monoclinic NbVMoO8 in Cm by r²SCAN => mean distance from Nb to its 5 nearest neighbours 1.949 Å